At the DFT-r2SCAN level, Ge1 Ni4 Si1 Sr2 (#164) shows a calculated band gap Eg of 0.00 eV.

At the DFT-HSE06 level, Br2 Cd1 Cl2 Tl2 (#40) shows a calculated band gap Eg of 3.75 eV.

According to DFT-r2SCAN, Cs2 O12 Pa1 U3 (#166) has a calculated band gap Eg of 0.00 eV.

According to DFT-HSE06, Sr3NpZr2N6 (C2/m) has a calculated band gap Eg of 0.92 eV.

According to DFT-r2SCAN, Ge1 Pd1 Si1 Y2 (#12) has a calculated band gap Eg of 0.00 eV.

According to DFT-r2SCAN, Fe6 Ga6 Y1 (#71) has a calculated band gap Eg of 0.00 eV.

According to DFT-r2SCAN, Fe3 Ni4 V2 (#12) has a calculated band gap Eg of 0.00 eV.

According to DFT-r2SCAN, N2 Pu2 Te1 (#139) has a calculated band gap Eg of 0.00 eV.

According to DFT-r2SCAN, Mo4 Nb5 V1 (#123) has a calculated band gap Eg of 0.00 eV.

At the DFT-HSE06 level, Cd1 F9 Ni2 Tl3 (#164) shows a calculated band gap Eg of 4.66 eV.

According to DFT-r2SCAN, Ni2 P4 Pd2 Ti3 (#6) has a calculated band gap Eg of 0.00 eV.

According to DFT-HSE06, F6 Li1 Pt1 (#148) has a calculated band gap Eg of 1.28 eV.

According to DFT-HSE06, C₈H₁₆Cl₂O₄Pu (#2) has a calculated band gap Eg of 2.73 eV.

According to DFT-HSE06, Mg4 N4 Sn1 (#2) has a calculated band gap Eg of 1.74 eV.

According to DFT-r2SCAN, Ca2 Rh12 Si7 (#174) has a calculated band gap Eg of 0.00 eV.

According to DFT-r2SCAN, Mg1 Pd5 Y2 Zn2 (#127) has a calculated band gap Eg of 0.00 eV.

At the DFT-r2SCAN level, Cu1 O6 Ra2 W1 (#139) shows a calculated band gap Eg of 1.54 eV.

At the DFT-HSE06 level, B1 Np1 O1 P1 (#26) shows a calculated band gap Eg of 0.00 eV.

At the DFT-HSE06 level, Ca1 Li2 Se4 Si1 (#121) shows a calculated band gap Eg of 2.74 eV.

At the DFT-r2SCAN level, ScHf5Fe4 (P4/mmm) shows a calculated band gap Eg of 0.00 eV.

According to r2SCAN+rVV10, Al3 As5 Ba3 (#167) has a calculated band gap Eg of 1.63 eV.

At the DFT-HSE06 level, cubic RbPbCl₃ shows a calculated band gap Eg of 2.65 eV.

At the DFT-HSE06 level, C₈H₆ClNO₃ (#78) shows a calculated band gap Eg of 5.16 eV.

At the DFT-r2SCAN level, Ce2Pd2Cd (P4/mbm) shows a calculated band gap Eg of 0.00 eV.